Within DFT (r2SCAN), the recoil ejection of HfF4 from the surface of reconstructed bare m-HfO2 (001), with O swapped for 2 F at 5.7 nm⁻² (HfF4 with its shared ligands kicked outward normal to the surface, its Hf bonded to 3 surface O atoms and its F atoms making 3 bonds to surface Hf, Hf 1.69 Å under the uppermost atom, 1.06 nm², 0 K) (remark: not checked against measurements) is found to have a frozen-atom removal energy (to take neutral HfF4 far away with every atom frozen) of 10.67 eV.